When a Sb-for-S substitution (site 4 of 4) in hafnium tin sulfide HfSnS$_{4}$ in P2$_{1}$ (substitution level 1/16) is calculated with PBEsol, the avg. dopant–NN distance (3 neighbors) is 2.540 Å and the volumetric strain based on volume per atom is 11.20 %. When F substituting for O in stishovite (SiO2) in P42/mnm (25% F) is calculated with PBE, the avg. dopant–NN distance (3 neighbors) is 2.296 Å. When a P-for-O substitution (next to 3 Ga) in indium gallium aluminum oxide In$_{2}$GaAlO$_{6}$ in P$\bar{6}$m2 (16.7% P substitution) is calculated with PBEsol, the avg. dopant–NN distance (3 neighbors) is 2.058 Å and the volumetric strain based on volume per atom is 15.77 %. We ran PBE+D3(BJ) on a Sb-for-Se substitution (site 3 of 4) in titanium tin selenide TiSn$_{3}$Se$_{8}$ in C2/m (6.25% Sb substitution) and found that its avg. dopant–NN distance (3 neighbors) is 2.728 Å and its volumetric strain based on volume per atom is 4.541 %. When a Sn-for-As substitution (site 1 of 2) in Rb$_{3}$As$_{5}$O$_{9}$ in P31m (substitution level 1/10) is calculated with r²SCAN, the avg. dopant–NN distance (3 neighbors) is 2.079 Å and the volumetric strain based on volume per atom is 4.328 %. When an I-for-Te substitution in Mo$_{2}$S$_{2}$SeTe in P3m1 (substitution level 1/4) is calculated with r2SCAN+D3(BJ) (remark: doubtful), the avg. dopant–NN distance (3 neighbors) is 2.780 Å. We ran PBE on a Ge-for-As substitution (site 2 of 3) in a sheet of Si$_{2}$AsP (16.7% Ge substitution) (remark: doubtful: the k-mesh, or the interpolation on it, may be too coarse) and found that its avg. dopant–NN distance (3 neighbors) is 2.507 Å. We ran PBE+D3(BJ) on a P-for-S substitution (next to 3 W) in niobium tungsten sulfide NbWS$_{4}$ in P$\bar{6}$m2 (25% P substitution) and found that its avg. dopant–NN distance (3 neighbors) is 2.293 Å and its volumetric strain based on volume per atom is 0.397 %. When As substituting for S (next to 1 Sn and 2 Zr) in ZrSnS4 in P2/m (1 in 16) is calculated with rev-vdW-DF2 (remark: doubtful: the result may have an error that comes from the set-up or the analysis), the avg. dopant–NN distance (3 neighbors) is 2.875 Å. When Si substituting for Tl (site 1 of 2) in Cs2Tl2Cl3F3 in R3m (1 in 6) is calculated with PBE, the avg. dopant–NN distance (3 neighbors) is 2.142 Å and the volumetric strain based on volume per atom is 3.499 %. We ran r²SCAN on a F-for-O substitution (next to 1 Sc and 2 Ta) in scandium tantalate in I$\bar{4}$m2 (25% F substitution) and found that its avg. dopant–NN distance (3 neighbors) is 2.164 Å and its volumetric strain based on volume per atom is 4.711 %. We ran PBEsol on a Ge-for-B substitution in GaBaBO$_{3}$H$_{2}$ in P6$_{3}$/m (16.7% Ge substitution) and found that its avg. dopant–NN distance (3 neighbors) is 1.802 Å and its volumetric strain based on volume per atom is 3.882 %. When a Cl-for-O substitution (site 3 of 10) in tantalum vanadium oxide Ta$_{3}$VO$_{10}$ in Pm (5% Cl substitution) is calculated with PBE, the avg. dopant–NN distance (3 neighbors) is 2.584 Å and the volumetric strain based on volume per atom is 2.799 %. When a Br-for-Te substitution in PtSnS$_{2}$Te$_{2}$ in P2/m (25% Br substitution) is calculated with rev-vdW-DF2 (remark: doubtful), the avg. dopant–NN distance (3 neighbors) is 2.875 Å. We ran r2SCAN+D3(BJ) on an I-for-Te substitution (next to 3 Ta) in MoTaSe$_{2}$Te$_{2}$ in P3m1 (substitution level 1/8) (remark: doubtful) and found that its avg. dopant–NN distance (3 neighbors) is 2.841 Å.